Calculated properties

compound; symmetry; system; functional; remark; result
monoclinic HfNbCoSi₂; No. 12; germanium-on-silicon substitution (Ge_Si) (next to 3 Co, 4 Hf, 1 Nb and 1 Si), 1/12 substitution; r2SCAN meta-GGA; -; "unit-cell parameter a 9.624 Å; lattice parameter b 3.834 Å; c 9.199 Å; mean distance between the dopant and its 9 nearest neighbours 2.585 Å; relative variation of the volume per atom 0.608 %"
YFe₄Ge₂; -; (100) thin film, ca. 7 Å thick, outermost germanium exchanged for silicon; HSE06 hybrid DFT; doubtful; vacuum work function 4.55 eV
Fe₂C; -; (010) thin film, ca. 10 Å thick, outermost iron exchanged for chromium; DFT (PBEsol); -; "average nearest-neighbor distance ⟨dNN⟩ 1.892 Å; geometric thickness (center to center of the outermost atoms) 9.037 Å; shortest interatomic distance between a substituted site and the remainder of the film 1.986 Å"
Sc4Pt2AuAg; R-3m; (11-20) surface, 7.0 Å film; DFT (PBEsol); -; γ_surf 1.27 J/m^2